Simulation summary

Formula  Space group  Functional  Remark  Energy relative to the Fm$\bar{3}$m phase [meV per atom]
Y2ZnAl  Imm2  DFT-LDA  doubtful: it includes the strain energy of another functional's geometry  65.98
tetragonal Mg-Au-Ag compound Mg$_2$AuAg  No. 123  DFT-LDA  doubtful: it includes the strain energy of another functional's geometry  12.90
orthorhombic Au$_2$Si (gold silicide)  No. 63  optB88-vdW  doubtful: it includes the strain energy of another functional's geometry  32.71
tetragonal Pt-Ni-Al compound PtNiAl$_2$  No. 119  hybrid DFT (HSE06)  doubtful: it includes the strain energy of another functional's geometry  47.24